intermetallic CoCu₅Al (I4mm) by DFT-PBEsol → lowest zone-center optical phonon frequency (negative if imaginary) 88.05 1/cm
GaB₄As₅ (Imm2) by DFT-PBEsol → lowest zone-center optical phonon frequency (negative if imaginary) 74.57 1/cm
intermetallic V₅Cr₃ (P4/mmm) by SevenNet-l3i5 (machine-learned potential) → lowest zone-center optical phonon frequency (negative if imaginary) 83.72 1/cm
intermetallic LaAg₅Zn₇ (C2) by PET-OMAD-S (machine-learned potential) → lowest zone-center optical phonon frequency (negative if imaginary) -32.74 1/cm
InGa₄PAs₄ (R3m) by PET-OMat-S+D3(BJ) (machine-learned potential) → lowest zone-center optical phonon frequency (negative if imaginary) 33.51 1/cm
RhPoBr (C2/m) by BEEF-vdW → lowest zone-center optical phonon frequency (negative if imaginary) 60.41 1/cm
intermetallic ScIr₂Ga₄ (R3̄m) by PET-MAD-S 1.6 (machine-learned potential) → lowest zone-center optical phonon frequency (negative if imaginary) 71.83 1/cm
intermetallic Ni₇Al (I4/mmm) by DFT-PBEsol → lowest zone-center optical phonon frequency (negative if imaginary) 156.6 1/cm
lanthanum bismuth nitride (La₇Bi₃N₂) (Cmmm) by DFT-PBEsol → lowest zone-center optical phonon frequency (negative if imaginary) 38.03 1/cm
Ba₂Pt₆SiAs (R3̄m) by MACE-MPA-0 (machine-learned potential) → lowest zone-center optical phonon frequency (negative if imaginary) 42.19 1/cm
intermetallic Ti₄Fe (I4/m) by MACE-MPA-0 (machine-learned potential) → lowest zone-center optical phonon frequency (negative if imaginary) 82.64 1/cm
magnesium rhodium aluminum silicide (Mg₃RhAl₃Si₂) (P6̄2m) by DFT-PBEsol → lowest zone-center optical phonon frequency (negative if imaginary) 156.5 1/cm
intermetallic TaRh₄Al₅ (P4/mmm) by MACE-MPA-0 (machine-learned potential) → lowest zone-center optical phonon frequency (negative if imaginary) 66.95 1/cm
nickel niobium oxide (NiNbO₄) (I4₁md) by DFT-r2SCAN → lowest zone-center optical phonon frequency (negative if imaginary) 90.04 1/cm
intermetallic CoNi₄ (C2/m) by MACE-MPA-0 (machine-learned potential) → lowest zone-center optical phonon frequency (negative if imaginary) 153.2 1/cm
intermetallic Zr₃Co₂PtAl₃ (P6̄2m) by DFT-PBEsol → lowest zone-center optical phonon frequency (negative if imaginary) 113.3 1/cm